Computed values

The H adatom on the (0001) surface of Ru (ruthenium) (space group P6₃/mmc) (unreconstructed, with the B step (close-packed, with a triangular microfacet), on the vicinal (01-19) surface with terraces 10.5 Å wide on average, between A and B steps in turn, one H per 8.1 Å of step, with H in the terrace's middle, bonded to 1 Ru of the terrace) was studied in GGA-PBEsol, where its height h above the ideal (unrelaxed) terrace equals 1.58 Å and its shortest H-Ru interatomic distance equals 1.64 Å.
Within GGA-PBEsol, the solute Ag on the (111) surface of Ni (space group Fm-3m) (unreconstructed, with the B step (close-packed, with a triangular microfacet), on the vicinal (332) surface with terraces 11.3 Å wide, one Ag per 7.3 Å of step, with Ag as an adatom on the terrace, in an hcp hollow) is found to have a height h above the ideal (unrelaxed) terrace of 2.05 Å and a shortest Ag-Ni interatomic distance of 2.53 Å.